DFT results

| crystal | symmetry | theory | average volume per atom [Å³ per atom] |
|---|---|---|---|
| rhombohedral KTlPb2Cl6 | R3, rhombohedral | r2SCAN+rVV10 | 32.1 |